Computed values

In2SnS [I-42d] was studied in PBEsol, where its elastic constant C44 equals 22.89 GPa, its frequency of the highest optical mode at Γ in the computed cell equals 227.3 cm^-1, its Poisson's ratio from the Hill-averaged bulk and shear moduli equals 0.332, its polycrystalline longitudinal elastic wave velocity v_l equals 3.514 km/s, its aggregate shear-wave velocity V_S equals 1.763 km/s and its θ_D from the mean sound velocity equals 188.4 K.
alpha-aluminium (+1.12% shear strain between [001] and [110]) was studied in HSE06, where its N(E) within ~0.2 eV of E_F equals 0.348 states/eV per atom and its average electron speed at the Fermi level equals 15.91 10⁵ m/s.